compound, symmetry, system, functional, remark, result, lab value
Si dangling bond (backed by three O) with added OH near the interface of SiO2 on Si0.75Ge0.25(001) strained to Si, -, "z = 3.6 Å into amorphous SiO₂, with z = 0 at interface 2", hybrid DFT (HSE06), one site in one model, net spin moment of the cell at charge 0 0.00 μB, -
zinc-blende GaP, -, "Au_{Ga}, charge +1, spin 3/2, about Td symmetry, nucleus: Ga with 4 P at 2.36 Å, 7.7 Å from the atom with the most spin, mean of 12 alike", hybrid DFT (HSE06), the ground state is unsure, Voronoi spin population of the atom 0.005 electrons; local p-channel spin population (PAW-sphere projection) 0.004 electrons; d-projected spin magnetization within the atom's PAW sphere 0.002 electrons, -
CH₃CH(CH₃)NCH₂ surface species on a NiAl(100) slab with aluminum termination, -, -, rev-vdW-DF2, this method missed its lab check on binding energies, "adsorption Gibbs free energy ΔG_ads(T, p) at T = 200 °C and p = 10 Pa, harmonic approximation -1.37 eV; adsorption Gibbs free energy ΔG_ads(T, p) at T = 300 °C and p = 10 Pa, harmonic approximation -1.08 eV; adsorption Gibbs free energy ΔG_ads(T, p) at T = 400 °C and p = 10 Pa, harmonic approximation -0.80 eV", -
am-InGaZnO₄, -, "O atom (bonded to 3 Ga; 2.55 Å from the defect) at an O vacancy with one H 2.2 Å away (charge -1; as H on metal; the missing O was bonded to 1 In, 1 Ga and 1 Zn; the metals nearest to the vacant site are In at 1.6 Å, Ga at 1.7 Å, Zn at 2.5 Å, Zn at 2.7 Å and Ga at 3.7 Å)", DFT (r2SCAN), "such values missed their lab check; a learned potential made the glass; metals trap two of the electrons, and in HSE06 such forms are almost never as stable as charge +1", ¹⁷O quadrupole coupling C_Q (eQV_zz/h) 5.68 MHz; η (EFG) 0.49, -
"OH/4H-SiC(0001) (1 ML, Si on-top sites)", -, "band of the O-H stretch of weakly hydrogen-bonded OH bonded to Si (6 modes per cell) at the reacting site after the step O-H* + MoO2Cl2 → O-MoO2Cl* + HCl, simulation cell of 1.0 nm²", rev-vdW-DF2, an idealized termination; the product may have lower forms, bond length averaged over the stretching bonds 0.980 angstrom, -
Cl-covered Ge(001)-2×1, -, "reaction PH3(g) + Cl* → PH2* + HCl(g) (exchange with a surface group; the two bonds swap partners) at a surface Sn atom next to Ge, 2.56 nm² cell", transition-state theory on RPBE//r²SCAN+rVV10, not checked against measurements, "log rate (base 10, s⁻¹ per free site) with the gas at 1 Torr as the initial state, at 300 °C -9.8; log rate (base 10, s⁻¹ per free site) with the gas at 1 Torr as the initial state, at 400 °C -8.0; log rate (base 10, s⁻¹ per free site) with the gas at 1 Torr as the initial state, at 500 °C -6.6", -
"(010)-oriented β-Ga₂O₃ with a hydroxylated surface (terminal OH: 5.8 × 10¹⁴ cm⁻², bridging OH: 5.8 × 10¹⁴ cm⁻²)", -, "surface O atom (bonded to H and Ga, and to Ti of the adsorbate; 0.4 Å below the adsorbate-free surface's top heavy atom; one of 2 alike) beside the adsorbed product of the step O-H* + TiCl4 → O-TiCl3* + HCl, at a coverage of 0.73/nm²", r²SCAN on r²SCAN+rVV10 geometries, the product may have lower forms, O Bader charge (ground state) -1.27 e; Bader charge of O with the core hole (hole charge included) -0.88 e, -
InAs (F-43m) with Ca on 3.12% of the In sites (5.6×10²⁰ cm⁻³), -, "periodic array of neutral dopants, at the undoped r2SCAN+rVV10 lattice, no spin-orbit coupling", TASK on r²SCAN geometries, the same calculation in HSE06 missed its lab check, "calculated ΔE_g (undoped host, same hole density, jellium background) 0.012 eV; optical bandgap increase of the undoped host with as many holes in a homogeneous neutralizing background 0.376 eV; m*_opt (undoped host + jellium, same hole concentration) 0.462 m_e; unscreened plasma energy of the undoped host at the same hole concentration with a jellium background 1.29 eV", -
hydroxylated (0001) surface of α-Al₂O₃ at a bridging OH coverage of 15.3 nm⁻², -, "band of the rock of CH3 bonded to N (mixed with the antisymmetric deformation of CH3 bonded to N; the highest in wavenumber of 3 such; one mode per cell) at the reacting site before the step O-H* + O-SiMe2(NMe2)* → (O)2SiMe2* + HNMe2 (earlier: SiMe2(NMe2)2 binds at O-H and loses NMe2 as HNMe2), simulation cell of 1.4 nm²", r²SCAN+rVV10, not checked against measurements, IR intensity per cell with the field normal to the surface 4.5 km/mol, -
"amorphous multicomponent oxide with In, Ga and Zn cations in a mole ratio of 3:2:1", -, "O atom (bonded to 1 In and 2 Ga; to 2 In and 2 Ga without the defect; 2.50 Å from the defect) at interstitial H (charge -1; as a hydroxyl; nearest metals In at 2.6 Å, Ga at 2.6 Å, In at 2.6 Å, In at 2.6 Å and Ga at 2.9 Å)", DFT (r2SCAN), "such values missed their lab check; a learned potential made the glass; it may ionize in a larger cell; metals trap two of the electrons, and in HSE06 such forms are almost never as stable as charge +1", ¹⁷O quadrupole coupling C_Q (eQV_zz/h) 5.14 MHz; η (EFG) 0.27, -
interstitial C beneath the N-terminated (101̄1) surface of ε-TaN, -, "C areal density 1.2 nm⁻², energetically preferred site in the top 2.15 Å of the solid", BEEF-vdW on rescaled rev-vdW-DF2 geometries, "the same calculation in rev-vdW-DF2 missed its lab check on pure metals; a host atom moved far off its site; metastable, as a structure with a displaced host atom lies lower", "absorption energy E_abs (C from gaseous CH₄ minus 2 H₂, negative values exothermic) 2.40 eV; E_rel with respect to C_ads 0.59 eV", -
N vacancy with added 2 H near the interface of pseudomorphic Al0.25Ga0.75N on GaN(0001), -, "1.6 Å from the Al₀.₂₅Ga₀.₇₅N/Ga-face GaN(0001) interface (interface 1), on the GaN side", hybrid DFT (HSE06), one site in one model, net spin moment of the cell at charge +1 0.00 μB, -
"amorphous multicomponent oxide with In, Ga and Zn cations in a mole ratio of 1:1:2", -, "O atom (neighbours Ga at 1.92 Å (which has 4 O), Zn at 1.97 Å (4 O), Zn at 1.99 Å (4 O), Zn at 2.05 Å (4 O); 2.48 Å from the defect) at an O vacancy (charge +2; the missing O was bonded to 1 In and 3 Zn; nearest metals Zn at 2.0 Å, Zn at 2.0 Å, Zn at 2.3 Å, In at 2.4 Å and In at 3.3 Å), broadened by 1 eV, energy scale aligned to the experimental peak of ZnO", LAK with a full core hole on r²SCAN geometries, not checked against measurements; a learned potential made the glass; includes a lasting rearrangement of the glass, "O K-edge σ_abs at peak 1 of 3 1.02 Mb; σ_peak (O K-edge, 2nd of 3 peaks) 1.01 Mb; O K-edge XAS peak height (absolute cross section, 3rd of 3 peaks) 0.39 Mb", -
am-In₂O₃, -, "In atom (bonded to 6 O at 2.10 to 2.37 Å), quenched, defect-free, sample ID 5", DFT (r2SCAN), "such values missed their lab check, which had only other elements; a learned potential made the glass; the sign means little, as η is near 1", ¹¹⁵In quadrupolar coupling constant C_Q 190 MHz; η (EFG) 0.97, -
GaEt3 adsorbed on bare AlN(10-10), -, associative (non-dissociative) adsorption at 1.08 nm⁻², RPBE-D3//r²SCAN+rVV10, "not checked against measurements; at best metastable, as a reacted form is lower in r2SCAN+rVV10", adsorbate binding energy E_b (more negative = stronger binding) -2.42 eV, -
dissociation of Ru(C₆H₆)(chd)* into Ru(cyclo[CCHCHCHCHCH])(chd)* and H* on Ru(0001) predosed with 7.5 CO per nm², -, "1.59 nm² cell, chd: 1,3-cyclohexadiene", harmonic transition-state theory on optB88-vdW//rev-vdW-DF2, the same calculation in rev-vdW-DF2 missed its lab check on clean surfaces' barriers; any barrier to entering the layer is left out, "log10 of the reactive sticking coefficient at 300 °C, neglecting site blocking by the layer 0.0", -
W, Im-3m, "(433) surface, unreconstructed, vicinal to (211)", DFT (PBEsol), not checked against measurements, E_vac − E_F 4.19 eV, work function 4.2 eV ((433) face)
gaseous W(CO)4(thf), -, name: tetracarbonyl(tetrahydrofuran)tungsten, G0W0@ωB97X-D3(BJ)//ωB97X-D3(BJ), not checked against measurements, "BE of occupied level 13 (levels counted from the highest, degeneracies grouped) 15.3 eV; BE of occupied level 14 (levels counted from the highest, degeneracies grouped) 15.4 eV; BE of occupied level 15 (levels counted from the highest, degeneracies grouped) 15.4 eV; BE of occupied level 16 (levels counted from the highest, degeneracies grouped) 16.4 eV; BE of occupied level 17 (levels counted from the highest, degeneracies grouped) 16.5 eV; BE of occupied level 18 (levels counted from the highest, degeneracies grouped) 17.4 eV", -
TiSi₂, "Cmcm, orthorhombic", W_{Ti}, PBEsol on r²SCAN geometries, not checked against measurements, dissolution energy of W with elemental bulk W and Ti as reference states 1.83 eV, -
amorphous In-Ga oxide (In:Ga = 3:1), -, "O atom (bonded to 4 In; 3.71 Å from the defect) at an O vacancy with one H 2.3 Å away (charge -1; as H on metal; the missing O was bonded to 3 In; the metals nearest to the vacant site are In at 1.3 Å, In at 2.0 Å, In at 2.5 Å, In at 3.7 Å and In at 3.8 Å)", HSE06 on r²SCAN geometries, "such values missed their lab check; a learned potential made the glass; the structure isn't a minimum in HSE06; it may ionize in a larger cell; metals trap two of the electrons, and in HSE06 such forms are almost never as stable as charge +1", ¹⁷O quadrupole coupling C_Q (eQV_zz/h) 3.45 MHz, -
"ZrO₂(1̄11) (monoclinic, hydroxylated, 2.3 terminal OH + 2.3 bridging OH + 2.3 H₂O per nm²)", -, "Si atom (in SiH3; bonded to 3 H, and to O of the surface) of the adsorbed product of the step O-H* + SiH3(NiPr2) → O-SiH3* + HNiPr2, at a coverage of 0.75/nm²", PBEsol ΔSCF on r²SCAN+rVV10 geometries, "its lab check passed, but had no case like this; the product may have lower forms", "Si 2p3/2 core-level binding energy (CLBE, from the surface's pre-adsorption vacuum level, aligned to one measured peak) 105.94 eV", -
hexagonal La2O3, P-3m1, Pt on La's site, DD-RSH-CAM, this charge state isn't settled, "shortest Pt–O bond length, q = +1 2.08 angstrom; platinum displacement from the lattice site in the +1 charge state 0.31 angstrom; shortest Pt–O bond length, q = -1 2.01 angstrom; platinum displacement from the lattice site in the -1 charge state 1.20 angstrom; shortest Pt–O bond length, q = -3 2.01 angstrom; platinum displacement from the lattice site in the -3 charge state 1.28 angstrom", -
Ta2C, P-3m1, "interstitial O, most stable site, O taken from H2O with release of H2", r²SCAN+rVV10 on rescaled r²SCAN geometries, not checked against measurements, solution energy without ZPE correction 0.10 eV; E_sol incl. r2SCAN ZPE -0.08 eV, -
cubic AlSb, -, Kᵢ, HSE06 + a hydrogenic model with r²SCAN's band mass, "a lower state may be missing; spin-orbit coupling matters here, and is left out; this method missed its lab check", donor level (1+/0) above E_v 1.72 eV; donor level (1+/0) below E_c 0.03 eV, -
β-Si3N4(0001) with 6.0 F and 6.0 NH per nm², -, "etch step (*N)2SiF2 + COF2(g) → (*N)SiF3 + *N(COF) (COF2 breaking the Si-N back bond; once the site has reacted with 1 HF; the site also has a dative bond to *NH2), 1.50 nm² cell", r²SCAN+rVV10, this method missed its lab check on barriers, ΔE‡ relative to the adsorbed reactants 1.32 eV; relative TS energy (separated reactants = 0) 1.01 eV; ΔE‡_rev 0.92 eV; overall energy barrier (largest rise from any state to a later one) 1.32 eV, -
CuCl(110) facet, -, "ligand transfer Cl* + SiI(CH3)3 → I* + SiCl(CH3)3, which hands I to a top Cu atom (originally bonded to 3 Cl), cell area 1.60 nm²", ωB97M-V//r²SCAN+rVV10, "not checked against measurements; the whole slab distorted, so it may not be the real surface", "adsorption energy of the reactant in the initial state, negative when bound -0.75 eV; energy of the separated products relative to the separated reactants -0.58 eV; energy change from the separated reactants to the products as adsorbed, desorption not included -0.51 eV; product desorption energy -0.07 eV; overall reaction energy for the lowest-energy surface structure found, separated reactants to separated products -0.70 eV", -
the aqueous cleavage of the Al-Sb bond of AlCl2(H2O)-SbH2 (a cluster model of AlSb) by OH⁻, -, "3 further explicit waters, etchant at 1 mol/L, hydrolysis", ωB97M-V/C-PCM//B3LYP-D4, "this method missed its lab check; the metal has fewer neighbors than in many solids, so may react far more easily than its film; the metal may hold too few waters; ωB97M-V's barriers on metals are below measured ones", Gibbs free energy barrier at 25 °C (largest rise from the reactants or any preceding minimum) 8.7 kJ/mol; log10 of the reaction rate per bond in 1/s from the Eyring equation at 25 °C with 1 M etchant 11.3, -
Si(100)-2×1 fully terminated by H–Si–Si–H dimers, -, "reaction Si-H* + SiH2Me2 → Si-SiHMe2* + H2 (ligand exchange on a hydrogen-ended surface), simulation cell of area 1.18 nm²", transition-state theory on r²SCAN+rVV10, not checked against measurements, lg(r/s⁻¹) per vacant site for reaction from the gas phase at 100 °C and 1 Torr -25.5; lg(r/s⁻¹) per vacant site for reaction from the gas phase at 200 °C and 1 Torr -19.6; lg(r/s⁻¹) per vacant site for reaction from the gas phase at 300 °C and 1 Torr -15.7; lg(r/s⁻¹) per vacant site for reaction from the gas phase at 400 °C and 1 Torr -12.9; log10 of the first-order rate constant in s⁻¹ for barrier crossing from the adsorbed state at 100 °C -17.8; log10 of the first-order rate constant in s⁻¹ for barrier crossing from the adsorbed state at 200 °C -11.3, -
near-surface diffusion of atomic S into the Ti(0001) slab, -, "S coverage 1.9 atoms/nm², from the most stable surface site to the most stable subsurface site up to 2.15 Å deep", RPBE on rescaled rev-vdW-DF2 geometries, "not checked against measurements; magnetic, but relaxed without spin; a whole plane shifted sideways, so it may depend on the slab's size", overall activation energy (no ZPE) 1.80 eV, -
H interstitial near the Ge(111) interface with GeO₂, -, "5.8 Å into the amorphous GeO2 from interface 1, bonded to 1 O at charge +1, bonded to 1 O at charge -1, Fermi level at the VBM of Ge, against H2 molecules", HISS, one site in one model; includes a wider rearrangement of the stack; its depth differs with its charge; not checked against measurements, ΔH_f (q = +1) -0.26 eV, -
adsorbed CH₃C(CH)CH₂ → adsorbed CH₃C(CH)CH + adsorbed H on θ-CuAl₂(101) with Al/Cu termination, -, -, r²SCAN+rVV10//rev-vdW-DF2, the same calculation in rev-vdW-DF2 missed its lab check; the surface itself rearranges, activation energy from the adsorbed reactant 1.32 eV, -
"La,V-codoped polar orthorhombic ZrO₂ (Pca2₁) with 9.38% La and 9.38% V on the cation sites", -, "mechanically free, single Zr₂₆La₃V₃O₆₄ SQS, monodomain, long axis as 1, polarization as 3, sign of P taken from the fluorite reference", r²SCAN+rVV10, the polar phase is strongly distorted, "frozen-ion piezoelectric stress coefficient e33 0.48 C/m²; e33, ionic part -2.17 C/m²; frozen-ion elastic constant C33 405 GPa", -